DFT results

formula & case & theory & Hirshfeld charge q(V) [e] & Hirshfeld charge on the NtBu ligand [e] & q$_{min}$ (Hirshfeld, one terminal H on central V) [e] & highest Hirshfeld atomic charge of a terminal hydrogen bound to the central vanadium [e] & Hirshfeld N$_{α}$ − N$_{β}$ for the V atom & Hirshfeld spin population on the NtBu ligand \\
\hline
gaseous V(NtBu)H3⁻ & doublet, anion of: (tert-butylimido)trihydridovanadium & ωB97X-D3(BJ) & 0.08 & -0.42 & -0.24 & -0.19 & 1.09 & -0.10 \\